Simulation summary

Calculations on an undercoordinated C atom with three Si neighbours near the interface of 4H-SiC/SiO2 on the polar faces of the 4H-SiC (0.8 Å into the 4H-SiC from interface 2, the C face, (000-1), of 4H-SiC against SiO2, total charge +1, reaction: C-H + H in a bond of the channel → bare C + H2) with HISS (remark: one path at one site in one model; an end point may not be fully relaxed; the path dips below its start; the same calculation in HSE06 missed its lab check) yield an energy of the final state relative to the initial state of 1.90 eV.

With r²SCAN+rVV10, we obtain for wurtzite AlN with B on 8.33% of the cation sites (stress-free, one quasi-random Al44B4N48 cell) a static relative permittivity εr normal to c at constant strain of 8.15 and an εzz (static, z ∥ c) at constant strain of 9.61.

Calculations on the reaction Mo((CH3)3CN)2(N(CH3)2)2(g) → Mo(s) + 2 CH3C(CH2)CH3(g) + 2 CH3NCH2(g) + 2 H2(g) + N2(g) with r²SCAN+rVV10//rev-vdW-DF2 (remark: this method missed its lab check, putting depositions too far uphill) yield an electronic energy of reaction of 4.37 eV, a Gibbs reaction energy at 200 °C, all gases at 1 bar each of -0.63 eV, a Gibbs reaction energy at 300 °C, all gases at 1 bar each of -1.51 eV and a Gibbs reaction energy at 400 °C, all gases at 1 bar each of -2.40 eV.

Calculations on an O atom (neighbours Zn at 1.95 Å (which has 3 O), Zn at 2.06 Å (4 O), In at 2.14 Å (6 O), In at 2.14 Å (5 O); 2.73 Å from the defect) at an O vacancy (charge +1; the missing O was bonded to 2 In, 1 Ga and 1 Zn; nearest metals Ga at 1.7 Å, Zn at 2.0 Å, In at 2.5 Å, In at 2.9 Å and Ga at 3.2 Å) in reduced-density amorphous InGaZnO4 (ρ = 5.53 g cm⁻³) with DFT (r2SCAN) (remark: not checked against measurements; a learned potential made the glass; this form is never the stable one in HSE06) yield a ¹⁷O isotropic hyperfine coupling constant of -55.2 MHz, a ¹⁷O hyperfine principal value (smallest in magnitude) of -45.7 MHz, a ¹⁷O hyperfine coupling Ayy (intermediate-magnitude principal value) of -46.2 MHz and a ¹⁷O hyperfine principal value (largest in magnitude) of -73.7 MHz.